WC gives NbTaC [Fmmm, #69] a mean atomic volume of 12.8 A^3/atom.
DFT-LDA gives Al3CoTa2 [R-3m, #166] (at 2.5 gigapascals) a mean atomic volume of 13.9 A^3/atom.
optB88-vdW predicts that Hf4N4At3Br [Fmm2, #42] has an effective mass of electrons of 0.43 m0.
r2SCAN+SOC predicts that TlInCd2F4Cl2 [I4mm] has a calculated smallest direct gap of 2.623 eV.
SevenNet-l3i5 (machine-learned potential) predicts that ZnNiPdLa [R3m, #160] has a c44 of 25.98 GPa, an isotropic Poisson ratio (VRH) of 0.364, a longitudinal wave speed cL in a polycrystal of 4.171 km s⁻¹, a S-wave velocity of the polycrystalline material of 1.929 km s⁻¹ and a θD from elastic constants of 240.5 K.
PET-MAD-S 1.6 (machine-learned potential) predicts that Zn2Cd3STe4 [Cm, #8] (remark: without LO-TO splitting) has an ω_max(Γ) of 282 cm^-1.
MACE-MPA-0 (machine-learned potential) predicts that B20 cobalt monosilicide (-1.5% axial strain in the [111] direction) has a lowest zone-centre optic mode frequency (negative when imaginary) of 180.2 cm^-1.
r2SCAN meta-GGA predicts that GaNi2Pd [P4/mmm, #123] (keeping the PdNi2Al lattice) has a lowest zone-centre optic mode frequency (negative when imaginary) of 126.0 cm^-1.